Calculated properties

gaseous In(iPrCp) | PBE0-D3(BJ) | r<sub>min</sub>(In–C), centre to ligand 2.601 Å | upper end of the range of central In to ligand C distances 2.628 Å | IAO atomic charge at the In center 0.34 e | q<sub>Bader</sub>(In), central atom 0.53 e
gaseous In(tBu)3⁺, doublet, cation of: tris(tert-butyl)indium | ωB97X-D3(BJ) | shortest distance from the central indium atom to a ligand carbon atom 2.153 Å | max. central atom-ligand distance d(In-C) 2.542 Å | smallest C–In–C bond angle 108 ° | widest C–In–C angle 144 °